Computed values

[r²SCAN] manganese nickel silicide MnNiSi (space group P21/m, monoclinic): formation energy = -0.5 eV atom⁻¹
[r²SCAN] barium calcium vanadium oxide BaCa2V2O8 (space group R-3m, rhombohedral): formation energy = -3.1 eV atom⁻¹
[r²SCAN] intermetallic Y3TiAl8 (space group R3m, rhombohedral): formation energy = -0.5 eV atom⁻¹
[r²SCAN] intermetallic CrPd3Cu (space group C2/c, monoclinic): formation energy = -0.1 eV atom⁻¹
[r²SCAN] La2ThRe2N6 (space group I4/mmm): formation energy = -1.2 eV atom⁻¹
[r²SCAN] KSrBP2O8 (space group Cc, monoclinic): formation energy = -2.7 eV atom⁻¹
[r²SCAN] ordered Sr0.5Ca0.5Sn3 (space group R-3m, rhombohedral): formation energy = -0.4 eV atom⁻¹
[r²SCAN] lithium gadolinium oxide Li8GdO6 (space group R-3, rhombohedral): formation energy = -2.1 eV atom⁻¹
[r²SCAN] intermetallic Ta2Ni3Zn (space group P63/mmc, hexagonal): formation energy = -0.2 eV atom⁻¹
[r²SCAN] tantalum niobium carbide TaNb5C6 (space group C2/m, monoclinic): formation energy = -0.6 eV atom⁻¹
[r²SCAN] Li3Ge2Cl7 (space group Cmc21): formation energy = -1.4 eV atom⁻¹
[r2SCAN+U+rVV10] rubidium indium chromium bromide Rb2InCrBr6 (space group Fm-3m, cubic): formation energy = -1.3 eV atom⁻¹
[r²SCAN] KNa2HgF8 (space group P2/m): formation energy = -1.9 eV atom⁻¹
[r2SCAN+U] lead copper fluoride PbCu2F6 (space group C2/m, monoclinic): formation energy = -2.1 eV atom⁻¹
[r²SCAN] YRhCu (space group Cmcm): formation energy = -0.5 eV atom⁻¹
[r2SCAN+rVV10] C28H24N2S2 (space group P-1, triclinic): formation energy = 0.0 eV atom⁻¹
[r²SCAN] Mg2AgAu4Sn (space group R-3m): formation energy = -0.3 eV atom⁻¹
[r²SCAN] chromium vanadium sulfide Cr14VS20 (space group C2/m, monoclinic): formation energy = -1.0 eV atom⁻¹
[r²SCAN] intermetallic La2ScGa2 (space group C2/m, monoclinic): formation energy = -0.6 eV atom⁻¹
[r²SCAN] CoNiSn6 (space group C2/m): formation energy = 0.0 eV atom⁻¹
[r²SCAN] yttrium palladium silicide Y3Pd2Si4 (space group C2/m, monoclinic): formation energy = -1.0 eV atom⁻¹
[r²SCAN] calcium manganese platinum silicide Ca2MnPt3Si4 (space group P-4m2, tetragonal): formation energy = -0.9 eV atom⁻¹
[r²SCAN] Ta8VGa2 (space group C2/m): formation energy = -0.1 eV atom⁻¹
[r2SCAN+rVV10] rubidium strontium magnesium iodide RbSrMgI5 (space group C2/c, monoclinic): formation energy = -1.6 eV atom⁻¹